We ran harmonic transition-state theory on optB88-vdW//rev-vdW-DF2 on the reaction Ru(C2H5)Cp(CO)2* + O* → Ru(cyclo[CCHCHCHCH])(C2H5)(CO)2* + OH* on Ru(10-15) precovered with 5.9 O per nm² (1.69 nm² surface supercell) (remark: the same calculation in rev-vdW-DF2 missed its lab check on clean surfaces' barriers; the layer rearranges into a higher form than its reference, and a lower one may exist; the barrier may be far too high, as the path may not begin at the reactant's lowest pose; the search may have missed a lower arrangement of the layer; may be too fast, as any rise to the separated fragments isn't counted) and found that its 200 °C forward rate constant per site at unit coverages, log10(k/s⁻¹) is -5.5, its 300 °C forward rate constant per site at unit coverages, log10(k/s⁻¹) is -2.0 and its 400 °C forward rate constant per site at unit coverages, log10(k/s⁻¹) is 0.4.

When an originally bare rutile-type SnO2(110) slab with 7.0 O nm⁻² removed and 2 F added in place of each (surface unit cell of 1.29 nm²) is calculated with r2SCAN+rVV10 (remark: a rebuilt layer, which a real surface needn't reach; sensitive to the slab's thickness), the broken backbonds per supercell is 1.

When the reaction Al-O + NH3 → Al-NH2 + H-O of one molecule with one Al-O bond in vitreous LaAlO3 (single site picked for low TS energy, d(Al–O) = 1.78 Å, attacked Al coordination 4 O, leaving O coordination 2 Al + 2 La, angles to the bond at that O = 99°, 109°, 136°) is calculated with r2SCAN+rVV10 (remark: not checked against measurements; a learned potential made the glass; other bonds change too; the search is unsure in glasses with a metal; includes a lasting rearrangement of the glass), the pre-reaction complex (PRC) formation energy from the free gas molecule and the empty glass host is 0.15 eV.

When the band of the bend of OH bonded to Si (mixed with the Si-O stretch of OH bonded to Si; motion of the slab's own bonds; the lower in wavenumber of 2 such; 4 modes per cell) at the reacting site after the step O-H* + HfCp2Cl2 → O-Hf(C5H5)2Cl* + HCl on α-cristobalite SiO2(101) slab bearing 4.9 single silanols (≡Si-OH) per square nanometer of surface (1.6 nm² supercell) is calculated with GGA-PBEsol (remark: not checked against measurements; the product may have lower forms), the IR band intensity per simulation cell (electric field along the surface normal) is 130 km/mol.

We ran CCSD(T)//ωB97X-D3(BJ) on the gas-phase ligand exchange NbH3F2 + SiH4 → NbH4F + SiH3F (remark: not checked against measurements) and found that its 298 K reaction enthalpy is 107.1 kJ mol⁻¹.

We ran r²SCAN on interstitial Zn in amorphous Si2N2O (E_F at midgap) (remark: not checked against measurements; a learned potential made the glass; no lower charge was tried; the guest binds to a flaw of the glass in some cells) and found that its energetically favored charge state is 0.00 e.

When tetragonal (P4mm) PbZr0.5Ti0.5O3(001) sandwiched between short-circuited Ir(001) electrodes (16 cation planes thick, ending in (Zr,Ti)O2 below and PbO above, ordered alloy, fcc Ir strained to fit the film, abrupt single-domain model) is calculated with PBEsol with a finer k-mesh on r2SCAN+rVV10 geometries (remark: not checked against measurements), the energy asymmetry between the polar states, E(P_up) − E(P_down) is -0.84 J m⁻².

We ran r²SCAN on P on Ge's site next to interstitial F in zinc-blende SiGe [F-43m] (an ordered alloy, charge 0, C3v symmetry, local vibrational mode: the 4th highest of 5, 2-fold degenerate, in a phonon gap) (remark: its lab check passed, but had no case like this) and found that its harmonic vibrational frequency is 269 cm-1.